Computed values

compound & functional & remark & d_TS(ad–Mo), shortest, lowest-barrier hop [Å] & elevation above the unadsorbed surface's outermost atom at the activated state of the easiest hop [Å] & Bader charge in the transition state (TS) of the easiest hop [e] & absolute Hirshfeld spin moment of the adatom at the saddle point of the easiest hop [μ_B] \\
\hline
single Cu adatom on Ir-substituted Mo(110) (Ir in 1/4 of the top layer) & r2SCAN+rVV10 & the added element's arrangement is assumed & 2.46 & 1.96 & -0.19 & 0.00 \\